DFT results

rubidium hydrosulfide in P21/m, neutral Vac_H, supercell of 36 atoms / DFT (LDA) / total spin magnetic moment of the cell 1 Bohr magnetons / largest on-site spin moment 0.802 Bohr magnetons
MnSrTeO6 in P312, neutral Kr_i, supercell of 27 atoms / mTASK / total spin magnetic moment of the cell 9 Bohr magnetons / largest on-site spin moment 3.221 Bohr magnetons
Ga3ZnCo4 in P4/mmm, neutral Ga_Co (next to 4 Ga and 4 Zn), supercell of 32 atoms / DFT (LDA) (remark: doubtful) / total spin magnetic moment of the cell 0.006 Bohr magnetons
α-nickel molybdate in C2/m, Pt_Mo (site 1 of 2), 1-in-4 replacement / LDA+U / total spin magnetic moment of the cell 8 Bohr magnetons / largest on-site spin moment 1.678 Bohr magnetons
H2MnSeO5 in C2/c, neutral Mn_Se, supercell of 36 atoms / DFT-r2SCAN (remark: not the ground state) / total spin magnetic moment of the cell 21 Bohr magnetons / largest on-site spin moment 4.194 Bohr magnetons
Al5GaN5P in Cm, neutral Vac_N (site 5 of 5), supercell of 36 atoms / DFT-r2SCAN (remark: doubtful: two programs disagree under PBEsol) / total spin magnetic moment of the cell 0.999 Bohr magnetons
BiInO4 in P2/c, N_O (next to 2 Bi and 1 In), 1-in-16 replacement / AM05 / total spin magnetic moment of the cell 1.074 Bohr magnetons / largest on-site spin moment 0.625 Bohr magnetons
NiNaSO4F in C2/c, Li_Na, 1-in-4 replacement / DFT-PBEsol (remark: not the ground state) / total spin magnetic moment of the cell 8 Bohr magnetons / largest on-site spin moment 1.637 Bohr magnetons
beta-strontium aluminate in P63, P_O (site 2 of 4), 1-in-24 replacement / MS-PBEl / total spin magnetic moment of the cell 1 Bohr magnetons / largest on-site spin moment 0.327 Bohr magnetons
aluminum tetraoxycarbide in Cmc21, Br_C, 1-in-6 replacement / rev-vdW-DF2 / total spin magnetic moment of the cell 1 Bohr magnetons / largest on-site spin moment 0.139 Bohr magnetons
Zr2N2O in Immm, substitutional vanadium on the Zr site, 25% V-doped, at a (100) biaxial strain of +3% (ordered structure's axes) / DFT (LDA) / total spin magnetic moment of the cell 0.929 Bohr magnetons / largest on-site spin moment 0.807 Bohr magnetons
TiSrBaS4 in P21/m, Ag_Sr, 1-in-4 replacement / vdW-DF2 / total spin magnetic moment of the cell 1 Bohr magnetons / largest on-site spin moment 0.255 Bohr magnetons
Zn2SnCdTe4 in I-4, Ga_Cd, 1-in-4 replacement / PBE0 (remark: doubtful) / total spin magnetic moment of the cell 1 Bohr magnetons
Zr2Hf2S3Se5 in P1, neutral Vac_S (site 3 of 3), supercell of 24 atoms / rVV10 (remark: doubtful: the moment doesn't fit the electron count, so bands are partly filled on this k-mesh) / total spin magnetic moment of the cell 1.3 Bohr magnetons / largest on-site spin moment 0.220 Bohr magnetons
ilmenite-type ZnGeO3 in R-3, Ag substituting for Ge, 1 in 8 / r²SCAN+D3(BJ) / total spin magnetic moment of the cell 1 Bohr magnetons / largest on-site spin moment 0.386 Bohr magnetons
Al3Ga3InN7 in R3m, neutral Vac_Ga (site 2 of 3), supercell of 42 atoms / r²SCAN+rVV10 / total spin magnetic moment of the cell 3 Bohr magnetons / largest on-site spin moment 0.615 Bohr magnetons
LiH3O2 in C2/m, P_O (3-fold site), 1-in-16 replacement / DFT-PBEsol / total spin magnetic moment of the cell 1 Bohr magnetons / largest on-site spin moment 0.945 Bohr magnetons
c-zirconium(IV) nitride, Mn_Zr, 1-in-12 replacement / GAM (remark: doubtful: the moment doesn't fit the electron count, so bands are partly filled on this k-mesh) / total spin magnetic moment of the cell 3.371 Bohr magnetons / largest on-site spin moment 3.786 Bohr magnetons
cubic BaSnO3 in Pm-3m, Ru substituting for Sn, 1 in 8 / DFT-PBEsol / total spin magnetic moment of the cell 2.074 Bohr magnetons / largest on-site spin moment 1.214 Bohr magnetons
HgBa2O2Br2 in C2/m, Te_Br, 1-in-8 replacement / DFT-PBEsol / total spin magnetic moment of the cell 1 Bohr magnetons / largest on-site spin moment 0.511 Bohr magnetons
AlMnTlF6 in P312, neutral Tl_i, supercell of 27 atoms / DFT-PBEsol / total spin magnetic moment of the cell 14 Bohr magnetons / largest on-site spin moment 4.330 Bohr magnetons
YGaAl6N8 in P-42m, neutral N vacancy (next to 3 Al and 1 Y), 32-atom cell / DFT-PBEsol (remark: doubtful: the moment doesn't fit the electron count, so bands are partly filled on this k-mesh) / total spin magnetic moment of the cell 0.852 Bohr magnetons / largest on-site spin moment 0.059 Bohr magnetons
La3IrO7 in Cmcm, Pt substituting for Ir, 1 in 4 / DFT-HSE06 / total spin magnetic moment of the cell 7 Bohr magnetons / largest on-site spin moment 1.363 Bohr magnetons
rhombohedral lithium niobate in R3c, neutral Li_Nb, supercell of 40 atoms / DFT-r2SCAN / total spin magnetic moment of the cell 4 Bohr magnetons / largest on-site spin moment 0.855 Bohr magnetons